Relaxed structures from a DFT study of an As vacancy near the interface of Al2O3 on cation-terminated In0.5Ga0.5As(001)

They can include metastable forms and reference structures, such as a clean host or a free molecule. Learned potentials proposed many of the starting structures, and made any amorphous part.

A periodic cell (Al116As95Ga56H4In56O196, charge -2, net moment 1 μB), relaxed in HSE06:
523
Lattice="11.849 11.7451 0 -11.849 11.7451 0 0.4268 0.5867 31.418" pbc="T T T"
In -5.328 5.658 0.032
In -5.331 17.403 0.036
Ga -2.758 3.141 0.078
O -3.978 10.587 0.13
O 7.88 10.594 0.13
In -11.331 11.856 0.092
In 0.518 11.851 0.101
Ga -2.762 14.885 0.076
Ga 2.686 3.326 0.249
In -0.425 6.628 0.277
Ga 2.69 15.07 0.251
In -0.425 18.383 0.281
In -5.701 11.808 0.466
In 6.158 11.812 0.47
Ga -8.905 9.181 0.85
Ga -2.874 9.277 0.848
Ga 2.945 9.174 0.861
Ga 8.981 9.285 0.852
As 4.409 4.761 1.531
As 4.416 16.51 1.532
As -1.576 16.468 1.65
As -1.576 4.722 1.655
As -4.189 13.56 1.661
As 7.671 13.566 1.667
As -4.297 7.467 1.77
As 1.563 7.48 1.831
As -10.139 13.431 1.841
As 1.718 13.427 1.842
As -4.298 19.22 1.766
As 1.565 19.244 1.835
As -1.285 10.776 1.883
As 10.569 10.79 1.883
As -7.403 10.641 2.024
As 4.455 10.64 2.023
In 0.075 3.247 3.131
In -5.9 15.028 3.091
In 0.072 14.983 3.12
In 5.97 15.044 3.096
Ga 3.126 6.102 3.215
Ga -2.805 12.121 3.234
Ga 9.061 12.136 3.247
Ga 3.136 17.863 3.205
Ga -2.921 6.09 3.273
In -5.822 8.98 3.297
In 6.033 8.984 3.307
In 0.109 9.128 3.329
Ga -2.928 17.834 3.26
In 0.121 20.902 3.334
Ga -8.817 12.113 3.422
Ga 3.044 12.11 3.423
As -4.189 10.55 4.634
As 7.676 10.563 4.636
As 1.715 16.409 4.623
As -1.499 1.875 4.737
As -4.282 4.648 4.723
As 1.711 4.653 4.651
As -1.51 7.592 4.699
As 4.366 7.619 4.746
As -7.364 13.571 4.737
As -1.506 13.599 4.713
As 4.506 13.578 4.724
As -4.3 16.389 4.7
As -1.505 19.347 4.676
As -7.467 7.612 4.76
As -10.148 10.593 4.838
As 1.716 10.557 4.803
Ga 9.014 9.107 6.148
In -5.787 12.008 6.139
In 6.087 12.029 6.143
In 0.13 17.892 6.124
In 0.085 0.392 6.234
Ga 3.063 3.243 6.2
Ga -2.862 3.271 6.246
In -5.803 6.171 6.215
In 0.148 6.162 6.162
In 6.006 6.156 6.182
Ga -2.864 9.094 6.164
In 0.071 12.068 6.17
Ga -2.897 14.983 6.197
Ga 3.08 15.015 6.157
Ga -8.791 9.104 6.253
Ga 3.053 9.096 6.271
As 7.637 7.646 7.598
As -1.505 10.562 7.618
As 4.472 10.6 7.63
As 10.346 10.594 7.638
As -4.232 13.481 7.647
As 1.698 13.556 7.588
As -1.49 16.452 7.617
As 1.675 1.86 7.732
As -1.465 4.746 7.679
As 4.417 4.701 7.656
As -4.191 7.64 7.678
As 1.689 7.623 7.694
As -7.401 10.586 7.652
As 7.634 13.502 7.668
As 4.438 16.447 7.659
As 1.678 19.356 7.658
Ga 3.071 12.101 9.046
In -5.824 9.098 9.122
In 6.07 9.121 9.087
Ga -2.865 12.006 9.109
Ga -8.789 12.059 9.111
In -5.833 14.964 9.104
In 0.086 14.965 9.102
In 6.06 15 9.142
Ga -2.858 17.917 9.084
Ga 3.064 17.898 9.12
In 0.072 20.848 9.103
Ga 3.075 6.143 9.165
Ga -2.736 6.251 9.219
In 0.011 9.062 9.15
Ga 9.018 12.067 9.154
In 0.132 3.4 9.286
As 1.668 10.644 10.421
As 4.497 7.634 10.516
As -1.472 1.8 10.626
As -4.17 4.728 10.583
As -4.21 10.532 10.585
As -10.18 10.574 10.556
As 7.638 10.572 10.588
As -7.426 13.511 10.58
As -1.491 13.477 10.573
As 4.436 13.521 10.563
As -4.228 16.455 10.552
As 1.669 16.451 10.569
As 4.444 19.337 10.585
As -1.5 19.359 10.579
As 1.662 4.954 10.814
As -1.268 7.502 10.805
Ga 2.812 8.952 11.811
Ga 3.048 3.287 11.996
Ga -2.81 9.002 11.99
Ga 8.962 9.055 12.047
In 0.105 11.981 12.04
In 6.006 12.022 12.045
In -5.787 12.05 12.017
Ga -2.857 14.98 12.005
Ga 3.039 14.976 12.009
Ga 3.018 20.804 11.977
In 0.108 0.297 12.084
Ga -2.764 3.346 12.123
In -5.763 6.163 12.087
In 6.025 6.161 12.062
In 0.093 17.903 12.08
In 1.168 6.999 12.76
As 4.286 10.419 13.263
As -1.281 4.883 13.426
As -7.439 10.522 13.364
As 1.667 1.855 13.498
As 4.443 4.65 13.507
As -1.515 10.48 13.483
As 10.323 10.512 13.494
As -4.203 13.544 13.487
As 1.659 13.541 13.476
As 7.631 13.563 13.47
As -1.488 16.402 13.537
As 4.432 16.41 13.482
As -4.153 7.585 13.591
As -4.209 19.334 13.576
As 1.671 19.395 13.55
Ga 3.045 11.932 14.73
Ga 2.819 6.033 14.825
In 5.895 9.115 14.837
Ga -8.779 12.031 14.75
In -0.082 8.767 14.912
In -5.839 9.128 14.864
Ga -2.833 12.021 14.885
Ga 8.953 12.032 14.892
Ga 3.066 17.865 14.934
In -0.002 3.274 15.037
Ga -2.778 5.972 15.037
In -5.854 14.936 14.996
In 5.956 14.903 14.989
In -0.042 20.756 15.045
In 0.089 14.959 15.065
Ga -2.842 17.811 15.065
As 1.52 10.584 16.116
As -10.251 10.706 16.214
As 4.39 7.502 16.268
As -4.381 10.748 16.303
As 7.396 10.726 16.27
As -7.32 13.212 16.331
As 4.479 13.174 16.307
As 4.512 19.317 16.368
As 1.745 4.599 16.518
As 10.346 13.343 16.467
As -1.474 13.351 16.479
As 7.621 16.247 16.514
As -4.217 16.294 16.539
As 1.768 16.434 16.476
As -1.495 7.375 16.706
As -1.463 19.191 16.662
Ga 2.859 9.013 17.37
Ga 2.899 20.794 17.397
Ga -3.092 9.077 17.49
Ga 8.716 9.085 17.465
Ga 3.07 14.623 17.618
In 6.318 6.455 17.743
Ga -8.775 14.606 17.654
In -5.427 6.421 17.773
In 0.388 0.511 17.983
In 0.424 12.197 17.954
Ga 8.841 14.545 17.989
Ga -2.975 14.572 18.002
O 1.528 7.947 18.17
In 6.076 12.116 18.249
O 1.54 19.73 18.153
In 0.489 6.138 18.264
In -5.747 12.127 18.261
In 0.488 17.925 18.271
O -4.483 8.141 18.386
O 7.336 8.139 18.361
O 1.637 2.069 18.633
O 1.621 13.831 18.573
O -3.992 13.235 18.925
O 7.829 13.208 18.924
O 4.334 15.057 18.94
H -2.242 3.67 19.03
O -7.503 15.049 18.965
H -2.205 15.445 19.036
O -9.011 10.002 19.087
O 2.81 9.999 19.059
O -3.088 10.13 19.119
O 8.748 10.118 19.103
O 3.385 5.992 19.523
O 3.39 17.751 19.509
Al 1.37 8.945 19.584
O -7.478 12.431 19.604
O 4.354 12.428 19.598
Al 1.38 20.716 19.581
Al -4.619 9.275 19.747
Al 7.211 9.267 19.731
O -6.103 10.234 19.68
O 5.725 10.225 19.667
O 0.735 16.35 19.74
O 0.736 4.604 19.779
Al 4.596 4.815 19.792
Al 4.593 16.565 19.778
O -5.777 17.569 19.765
O 6.082 17.557 19.778
O -0.314 21.07 19.842
O -0.314 9.33 19.856
O 11.642 11.747 19.909
O -0.194 11.756 19.894
Al 1.179 2.941 20.09
Al -1.64 10.615 20.109
Al 10.197 10.607 20.101
Al -7.784 10.776 20.136
Al 4.041 10.767 20.116
Al 1.172 14.684 20.051
O -0.022 6.957 20.488
O -0.036 18.689 20.458
Al -7.441 13.977 20.577
Al 4.395 13.978 20.566
Al -3.803 13.211 20.74
Al 8.029 13.206 20.738
O -0.356 2.476 20.839
O -0.348 14.227 20.833
O 2.309 8.314 20.947
O -5.541 13.938 20.904
O 6.296 13.946 20.901
O 2.293 20.053 20.946
Al 3.124 6.798 20.994
Al 3.123 18.545 20.987
O 2.631 2.922 21.108
O -2.242 12.219 21.1
O 9.588 12.212 21.1
O 2.619 14.667 21.078
Al 0.488 5.507 21.248
O -4.626 8.191 21.19
O 7.221 8.19 21.178
Al 0.488 17.241 21.221
Al -5.625 6.695 21.34
Al 6.224 6.693 21.333
Al -0.807 8.331 21.342
Al -0.807 20.07 21.327
O -2.226 9.527 21.409
O -7.057 15.757 21.383
O 4.774 15.76 21.37
O -2.228 21.257 21.392
O -3.244 14.827 21.499
O 8.596 14.824 21.499
Al 11.451 12.546 21.582
Al -0.385 12.55 21.574
O -8.637 10.619 21.792
O 3.207 10.623 21.783
Al -1.526 3.267 21.947
O -4.46 11.928 21.926
O 7.371 11.931 21.929
Al -1.517 15.012 21.946
Al -5.106 15.421 21.902
Al 6.74 15.424 21.902
O 2.153 5.656 22.002
O 4.584 6.918 21.979
O 2.147 17.393 21.978
O 4.579 18.665 21.974
O -0.863 4.897 22.231
O -7.504 12.93 22.176
O 4.332 12.943 22.173
O -0.853 16.642 22.218
O -4.877 17.174 22.337
O 6.961 17.175 22.349
Al 3.103 4.076 22.44
O -10.583 12.659 22.379
O 1.271 12.664 22.377
Al 3.099 15.819 22.422
O -1.926 7.382 22.472
Al -3.325 8.542 22.485
O 0.375 9.034 22.53
Al 2.189 9.247 22.458
O -1.922 19.121 22.464
Al -3.325 20.281 22.474
O 0.369 20.777 22.521
Al 2.185 20.989 22.457
Al -5.822 12.831 22.605
Al 6.012 12.837 22.605
Al -2.821 11.481 22.789
Al 9.013 11.485 22.79
Al -8.95 12.111 22.807
Al 2.897 12.108 22.808
O -0.937 11.43 22.991
O 10.899 11.426 22.992
O -0.819 2.345 23.285
O -0.811 14.098 23.287
O -5.279 14.433 23.352
O 6.558 14.436 23.353
Al -1.537 6.018 23.483
Al -1.524 17.759 23.473
O 1.635 3.739 23.61
O 2.917 8.101 23.624
O 8.582 9.949 23.643
O 1.642 15.483 23.605
O 2.913 19.839 23.62
O 4.187 4.757 23.694
O -3.263 9.954 23.654
O 4.184 16.5 23.686
Al 1.043 2.059 23.773
Al 3.832 6.559 23.783
O -4.219 7.684 23.833
Al -0.006 10.22 23.802
Al 1.046 13.804 23.774
Al 3.838 18.303 23.783
O -4.218 19.422 23.824
Al -0.014 21.959 23.797
Al -4.536 5.981 24.032
O -2.952 12.883 23.953
O 8.886 12.884 23.954
Al -4.51 17.715 24.016
O 1.824 10.325 24.058
O 1.815 22.062 24.056
O -2.868 5.177 24.247
O -2.852 16.911 24.236
O -0.072 6.352 24.442
O -5.628 12.203 24.377
O 6.208 12.206 24.38
O -9.025 13.025 24.351
O 2.823 13.019 24.355
O -0.067 18.094 24.441
Al -4.458 13.508 24.578
Al 7.38 13.51 24.579
Al 1.21 5.101 24.721
O 5.283 6.808 24.745
Al 1.218 16.844 24.719
O 5.297 18.557 24.731
Al -1.51 13.443 24.923
Al 10.334 13.44 24.921
Al -3.644 8.943 25.085
Al 8.204 8.938 25.079
Al 2.428 8.972 25.083
Al 2.425 20.712 25.079
O 0.265 1.454 25.233
O 2.651 5.938 25.244
O -0.792 9.566 25.231
O 0.269 13.2 25.235
Al -6.784 16.447 25.243
Al 5.057 16.421 25.237
O -5.018 16.548 25.237
O 6.819 16.539 25.241
O 2.658 17.683 25.242
O -0.796 21.305 25.228
O -5.467 9.555 25.395
O 6.382 9.552 25.391
O -2.349 19.315 25.55
O -2.346 7.577 25.552
Al -3.294 4.149 25.725
Al -0.423 7.771 25.698
Al -3.287 15.895 25.725
Al -0.423 19.511 25.696
O -1.589 3.37 25.816
O -1.583 15.116 25.821
Al -6.426 8.165 25.882
Al 5.42 8.165 25.886
Al -5.728 11.24 25.865
Al 6.119 11.236 25.865
Al -8.123 13.233 25.87
Al 3.723 13.22 25.874
O -3.974 14.266 26.031
O 7.869 14.264 26.033
O -7.209 14.809 25.964
O 4.637 14.795 25.964
O 1.271 8.316 26.205
O 3.75 8.764 26.209
O 1.27 20.057 26.203
O 3.751 20.505 26.201
O 1.055 4.313 26.31
O -2.067 12.261 26.304
O 9.779 12.258 26.299
O 1.062 16.056 26.309
O -7.227 11.844 26.539
O 4.619 11.832 26.544
O -3.226 9.714 26.675
O 8.621 9.71 26.67
Al -1.531 10.517 26.686
Al 10.316 10.515 26.683
Al 0.775 1.056 26.831
Al 0.775 12.8 26.834
O 4.543 5.387 26.909
O 4.545 17.123 26.901
Al 2.637 5.118 27.008
Al 2.64 16.861 27.011
Al -0.397 3.67 27.104
O -0.691 6.578 27.056
Al -2.454 6.669 27.055
O -5.262 7.486 27.081
O 6.583 7.491 27.088
O 0.283 11.185 27.06
O -9.423 13.245 27.114
O 2.427 13.24 27.119
Al -0.39 15.416 27.107
O -0.691 18.323 27.057
Al -2.455 18.415 27.057
O 0.282 22.929 27.056
O -4.86 12.064 27.223
O 6.987 12.061 27.222
O -3.132 5.075 27.256
O -3.132 16.821 27.256
Al -3.361 13.064 27.388
Al 8.486 13.061 27.386
Al 2.629 8.105 27.589
Al 2.629 19.848 27.584
Al -6.986 15.437 27.731
Al 4.865 15.43 27.731
O -0.261 2.07 27.877
O -0.258 13.815 27.882
O 1.942 6.466 27.976
Al -4.195 8.864 28.019
Al 7.652 8.866 28.018
O 1.943 18.21 27.975
Al 5.604 6.36 28.134
Al 5.608 18.1 28.126
O 3.114 3.826 28.202
O -0.998 9.469 28.201
O 3.117 15.568 28.204
O -0.999 21.214 28.199
Al 0.284 6.218 28.448
O 4.184 7.583 28.413
O -5.765 9.719 28.434
O 6.082 9.727 28.437
Al -6.402 12.146 28.353
Al 5.448 12.136 28.357
O 4.186 19.323 28.404
O -2.967 7.491 28.462
O -6.917 13.869 28.47
O 4.933 13.861 28.47
O -3.154 14.456 28.52
O 8.704 14.453 28.518
O -5.599 16.4 28.488
O 6.253 16.394 28.485
Al 0.285 17.965 28.45
O -2.967 19.238 28.463
Al 0.407 10.407 28.603
Al 0.406 22.154 28.599
O -0.07 4.505 28.692
O 1.999 9.535 28.682
Al -8.746 13.716 28.748
Al -3.863 16.01 28.727
Al 7.989 16.006 28.726
O -0.064 16.251 28.694
O 2 21.281 28.674
Al 3.105 13.711 28.753
O -2.571 12.116 28.867
O 9.277 12.112 28.862
O -8.106 11.919 29.132
O 3.743 11.916 29.14
Al -1.169 13.099 29.26
Al 10.674 13.103 29.256
Al -1.838 8.498 29.448
Al -6.63 8.58 29.419
Al 5.22 8.586 29.425
Al -1.838 20.246 29.448
O -3.376 9.547 29.484
O 8.471 9.547 29.484
O -0.38 7.208 29.677
Al -8.789 10.491 29.75
O -0.022 11.743 29.734
O -0.379 18.955 29.68
O -0.025 23.491 29.73
O -5.654 7.129 29.753
O 6.196 7.135 29.758
Al 3.058 10.488 29.76
Al -3.753 11.195 29.785
Al 8.098 11.196 29.786
O -5.315 12.048 29.839
O 6.538 12.051 29.843
O 1.74 2.132 29.911
O 1.742 13.876 29.917
Al 0.663 3.54 30.025
Al 0.666 15.285 30.029
O -3.532 4.777 30.443
O -3.534 16.526 30.444
O -0.94 2.677 30.552
O -7.641 9.396 30.574
O 4.21 9.397 30.583
O -0.939 14.422 30.553
H -7.701 15.007 30.689
H 4.157 15.01 30.692
O 1.512 4.647 31.071
O 1.516 16.39 31.076
O -1.401 8.808 31.174
O -9.667 10.793 31.238
O 2.182 10.788 31.25
O -1.398 20.561 31.174
